| Formula | Space group | System | Functional | Remark | ΔE_f [eV per atom] |
|---|---|---|---|---|---|
| Ge4 Ni1 Os1 Y2 | Amm2, No. 38 | - | SevenNet-0 (machine-learned potential) | doubtful: it relaxed to a cell whose proportions differ from the given one's by over 8% | -0.6 |
| Mg3V2Se8 | R-3m | - | LAK | doubtful: it includes the strain energy of another functional's geometry | -0.7 |
| MnCoS2 | P-4m2 | - | r²SCAN | doubtful: it includes the strain energy of another functional's geometry | -0.5 |
| Mo1 Pt2 Te8 V1 | P2, No. 3 | - | r2SCAN+rVV10 | doubtful | -0.3 |
| CdInSbSe | R3m | - | SevenNet-l3i5 (machine-learned potential) | - | -0.4 |
| S8 Sb3 V1 | R-3m, No. 166 | - | vdW-DF | doubtful: it includes the strain energy of another functional's geometry | -0.4 |
| Ca2 In1 | I4/mmm, No. 139 | - | MACE-MPA-0 (machine-learned potential) | - | -0.3 |
| Sc1 Zr5 | Cm, No. 8 | - | SevenNet-0 (machine-learned potential) | - | 0.0 |
| Sc4AgCu2Zn | R-3m | - | rMS-RPBEl | doubtful: it includes the strain energy of another functional's geometry | -0.3 |
| As1 P3 Sc2 Zr6 | Amm2, No. 38 | - | TM | doubtful: it includes the strain energy of another functional's geometry | -1.1 |
| As1 Ca2 O6 Sc1 | Fm-3m, No. 225 | - | r²SCAN | - | -2.9 |
| Pt1 Sb1 Ta5 V1 | Pmm2, No. 25 | - | SevenNet-l3i5 (machine-learned potential) | - | -0.2 |
| C1 N2 Na2 | C2/m, No. 12 | - | RPA@r2SCAN | doubtful: it includes the strain energy of another functional's geometry | -0.5 |
| C16H12O2 | P2_1, No. 4 | - | r2SCAN+D3(BJ)-ATM | - | -0.1 |
| Hg2 S3 Sn2 Te1 | R3m, No. 160 | - | vdW-DF | doubtful: it includes the strain energy of another functional's geometry | -0.3 |
| Ag1 Au1 Mg2 S4 | Cmmm, No. 65 | - | PBEsol | - | -0.7 |
| C5H3I2N | Fmm2, No. 42 | - | r2SCAN+rVV10 | - | 0.0 |
| As1 Ge1 La4 Te2 | P2/m, No. 10 | - | LDA | doubtful: it includes the strain energy of another functional's geometry | -1.5 |
| Al2 Ga1 La2 Sn1 | P-6m2, No. 187 | P-6m2 order with 62% unlike pairs | PBEsol | - | -0.6 |
| Mg4 Pd1 Pt2 Zn1 | R-3m, No. 166 | - | SOGGA11 | - | -0.7 |
| Al1 Y1 Zn1 | P6_3/mmc, No. 194 | - | PBEsol | - | -0.5 |
| La3 Mn2 N3 P2 | I4/mmm, No. 139 | - | MS-PBEl | doubtful: it includes the strain energy of another functional's geometry | -1.2 |
| As1 F1 O1 | P2_1, No. 4 | - | rMS-RPBEl | doubtful: it includes the strain energy of another functional's geometry | -1.5 |
| Pb2MgMoO6 | C2/m | - | PBEsol | - | -1.9 |